DFT results

* La2Si2O7 glass, reaction La-O + NH3 → La-NH2 + H-O of one molecule with one La-O bond, for a single typical 2.43 Å bond, target La 8-fold coordinated by O, leaving O attached to 1 Si and 2 La at 108° and 157° to the bond: rev-vdW-DF2 on r2SCAN+rVV10 geometries (remark: barely checked against measurements; a learned potential made the glass; other bonds change too; probably about 0.2 eV too low, to judge by coupled cluster on molecules; the search is unsure in glasses with a metal; includes a lasting rearrangement of the glass; a higher saddle may lie on the way) transition-state energy relative to the gas-phase molecule and pristine glass 1.42 eV
* GeSe glass, reaction Ge-Se + CH3OH → Ge-OCH3 + H-Se of one molecule with one Ge-Se bond, lowest among the bonds of this kind examined: rev-vdW-DF2 on r2SCAN+rVV10 geometries (remark: barely checked against measurements; a learned potential made the glass; probably about 0.2 eV too low, to judge by coupled cluster on molecules; a higher saddle may lie on the way) transition-state energy relative to the gas-phase molecule and pristine glass 0.57 eV
* α-cristobalite SiO2(101) with 4.9 Q3 silanols (single Si-OH) per nm², reaction O-Co(C5H5)* + H2 → O-CoH* + CpH (co-reactant's ligand exchange; following O-H* + CoCp2 → O-Co(C5H5)* + CpH; the grafted Co is bonded to one O and one OH of the surface), cell cross-section 1.63 nm² parallel to the surface: HSE06-D3(BJ)//r2SCAN+rVV10 (remark: r2SCAN+rVV10 missed its lab check on barriers; a spin crossing wasn't calculated; its electronic state is in doubt; the reference surface isn't in its lowest form) saddle-point energy relative to the separated reactants 0.74 eV
* ZrSiO4 glass, reaction Si-O + NH3 → Si-NH2 + H-O of one molecule with one Si-O bond, one scissile bond (1.67 Å, chosen for a low TS), attacked Si center bound to 4 O, leaving-group O to 1 Si and 2 Zr at 98° and 105° to the scissile bond: PBE0-D3(BJ) on r2SCAN+rVV10 geometries (remark: barely checked against measurements; a learned potential made the glass; other bonds change too; probably about 0.2 eV too low, to judge by coupled cluster on molecules; the search is unsure in glasses with a metal; a higher saddle may lie on the way) transition-state energy relative to the gas-phase molecule and pristine glass 0.01 eV